DFT results

transition-state theory on ωB97M-V//r2SCAN+rVV10 predicts that the reaction O-Mn(iPr-amd)* + H2S → O-Mn(SH)* + HiPr-amd (co-reactant's ligand exchange; following O-H* + Mn(iPr-amd)2 → O-Mn(iPr-amd)* + HiPr-amd; the grafted Mn is bonded to one O and one OH of the surface; iPr-amd = N,N'-diisopropylacetamidinato) on SiO2(101) surface (α-cristobalite) bearing 4.9 OH/nm² as single silanols (lateral cell area of 1.63 nm²) (remark: r2SCAN+rVV10 missed its lab check on barriers; a barrierless path may exist; a lower path may exist; the products lie above the transition state) has a log₁₀ of the first-order rate constant for reaction from the adsorbed state, in s⁻¹, at 300 °C of 10.2 and a log₁₀ of the first-order rate constant for reaction from the adsorbed state, in s⁻¹, at 400 °C of 10.5.

transition-state theory on ωB97M-V//r2SCAN+rVV10 gives the reaction N-H* + Ni(iPr-amd)2 → N-Ni(iPr-amd)* + HiPr-amd (first ligand exchange; iPr-amd = N,N'-diisopropylacetamidinato) on β-Si3N4(0001) with 6.0 NH2 and 6.0 NH per nm² (1.50 nm² cell) (remark: r2SCAN+rVV10 missed its lab check on barriers; a higher saddle may lie on the way; a spin crossing wasn't calculated; the products lie above the transition state) a log₁₀ of the first-order rate constant for reaction from the adsorbed state, in s⁻¹, at 100 °C of 7.5, a log₁₀ of the first-order rate constant for reaction from the adsorbed state, in s⁻¹, at 200 °C of 8.7, a log₁₀ of the first-order rate constant for reaction from the adsorbed state, in s⁻¹, at 300 °C of 9.4 and a log₁₀ of the first-order rate constant for reaction from the adsorbed state, in s⁻¹, at 400 °C of 10.0.

transition-state theory on HSE06-D3(BJ)//r2SCAN+rVV10 predicts that the etch step (*Ge)2(*GeH)Ge(OCH3) + HCl(g) → (*Ge)2GeCl(OCH3) + *GeH2 (HCl breaking the Ge-Ge dimer bond) on Ge(100)-2×1 with the dangling bond of every dimer atom saturated by one H (1.28 nm² slab model) (remark: r2SCAN+rVV10 missed its lab check on barriers; a proton is already shared or passed in the adsorbed state) has a base-10 logarithm of the first-order rate constant in s⁻¹ for reaction of the adsorbed reactant at 25 °C of -13.3, a base-10 logarithm of the first-order rate constant in s⁻¹ for reaction of the adsorbed reactant at 250 °C of -1.8 and a base-10 logarithm of the first-order rate constant in s⁻¹ for reaction of the adsorbed reactant at 600 °C of 4.3.